| Compound | Space group | System | Functional | Remark | Y 3d BE shift referenced to the yttrium-on-aluminum defect with charge 0 [eV] |
|---|---|---|---|---|---|
| wurtzite AlN | P63mc | C on N's site next to Y on Al's site, charge +3, atom: Y with 4 N at 2.15 to 2.95 Å and 1 C at 2.42 Å, part of the defect | HSE06 ΔSCF on r²SCAN geometries | such values missed their lab check, which had only other elements; an unsure alignment | 2.05 |